Computed values

At the HSE level, Li5AuO4 [C2/m] shows a theoretical band gap of 3.9 eV.
According to r²SCAN+U, MnFeO4 [I-4] has a formation energy of -1.3 eV/atom.
According to GGA-PBE, calcium selenite [P21/c] has a net magnetic moment of 0.0 μB/atom.
At the r²SCAN level, Sc2Al [I4/mmm] shows a volume of 21 Å³/atom.
According to HSE, Zn2SeS [P-4m2] has a theoretical least direct gap of 2.81 eV.
At the r²SCAN+rVV10 level, Rb3Mg2PbBi3 [P2/c] shows a bulk modulus of 21 GPa.
According to r²SCAN, KMnGaAs2 [I-4m2] has a largest atomic moment of 3.93 μB, a magnetisation of 0.00 T and a lead of parallel spins over the best other order of -252 meV per magnetic atom.
According to GGA-PBE, Ta3Fe2Si3C [P63/mcm] has a density of 10.64 g/cm³, an energy above competing phases of 101 meV/atom, a cohesive energy of 6.68 eV/atom and a states at Fermi level of 0.46 per eV per atom.
According to optB86b-vdW, TaNbSe [P4/nmm] has a net magnetic moment of 0.0 μB/atom.
At the DD-RSH-CAM with spin-orbit coupling level, Tl2CdF4 [I4/mmm] shows a theoretical excess of the least direct gap over the band gap by DD-RSH-CAM of 0.12 eV.
At the GGA-PBEsol level, Sr2Rh3Ag [R-3m] shows a density of 8.52 g/cm³ and a states at Fermi level of 0.97 per eV per atom.
According to HSE, NaMnHO [I212121] has a theoretical band gap of 3.3 eV.
According to r²SCAN, ZrBeB [P-6m2] (no spin) has a density of 5.23 g/cm³, a cohesive energy of 5.83 eV/atom and a states at Fermi level of 0.41 per eV per atom.
According to GGA-PBE, YPt [Pm-3m] has a bulk modulus of 112 GPa.
At the r²SCAN level, Gd3CuSi3 [Imm2] shows a net magnetic moment of 3.3 μB/atom.
According to r²SCAN+rVV10, MnAlF5 [Cmcm] has a largest atomic moment of 4.15 μB, a magnetisation of 0.00 T and a lead of parallel spins over the best other order of -4 meV per magnetic atom. Experiment gives MnAlF5 (phase not stated) an ordered moment of 4.05 μB (for Mn, 1.2 K).
At the HSE06+D3 level, Pb2HgO2Cl2 [C2/m] shows a theoretical least direct gap of 3.29 eV, a density of 8.06 g/cm³ and an energy above competing phases of -52 meV/atom.
At the GGA-PBE level, TaCrCo2As2 [I-42d] shows a largest atomic moment of 2.80 μB, a magnetisation of 0.39 T, a size of the spin polarisation at Fermi level of 100 % and a lead of parallel spins over the best other order of 73 meV per magnetic atom.
At the r²SCAN+rVV10 level, Hf2IrTe2 [R-3m] shows a formation energy of -0.7 eV/atom.
At the r²SCAN+U level, MnV2O7 [C2] shows a volume of 12 Å³/atom.
At the r²SCAN level, MnRhH2 [R-3m] shows a volume of 8 Å³/atom.
According to HSE, AgCuAl2Te4 [I-4] has a theoretical band gap of 2.1 eV.
According to an independent-particle absorption spectrum (r²SCAN, shifted to G0W0's gap), Cs2Cd3Nb2S9 [P1] (gap: G0W0, wavelength: 589, thickness: 500) has a theoretical height of the onset of absorption above the band gap of 0.03 eV, a refractive index at 589 nm of 2.21 and a birefringence at 589 nm of 0.049.
At the r²SCAN+U fit to orders, mean field level, Cs2V2HF5 [Ama2] (transition: Néel) shows a mean-field Néel temperature by the fit to orders of 453 K.
At the r²SCAN level, SnGe2P4 [I-4] shows a volume of 22 Å³/atom.
According to r²SCAN, Sr3MnRuO7 [I4mm] (remark: the magnetic order is undecided) has a largest atomic moment of 2.68 μB, a magnetisation of 0.00 T, a size of the spin polarisation at Fermi level of 0.0 % and a lead of parallel spins over the best other order of -12 meV per magnetic atom.
At the the RPA on formation and cohesion (on PBEsol's orbitals) level, Sr2Sb [I4/mmm] shows a formation energy by the RPA of -0.98 eV per atom and a cohesive energy by the RPA of 2.88 eV per atom.
According to r²SCAN+U, CrRu2O6 [P42/mnm] has a largest atomic moment of 2.33 μB, a magnetisation of 0.00 T, a size of the spin polarisation at Fermi level of 0.0 % and a lead of parallel spins over the best other order of -79 meV per magnetic atom.
According to r²SCAN+rVV10, SrCuScSe3 [Cmcm] has a bulk modulus of 60 GPa.
At the GGA-PBE level, TbPtZn [Pnma] shows a density of 11.67 g/cm³, an energy above competing phases of -65 meV/atom and a states at Fermi level of 0.56 per eV per atom.
According to r²SCAN+rVV10, BI3 [P63/m] has a net magnetic moment of 0.0 μB/atom.
At the r²SCAN level, AcSbSiO6 [P312] shows a formation energy of -2.7 eV/atom.